At the DFT-r2SCAN level, the O self-interstitial complexed with Sn at the Ga position in monoclinic IGZO [P2/m] (row-type Ga/Zn arrangement, net charge: -1, defect symmetry: Cs) (remark: further local modes may be missing) shows an average distance between the defect O atom and 2 neighboring Zn atoms of 1.864 angstrom and a total magnetic moment (spin contribution) of 0 Bohr magnetons.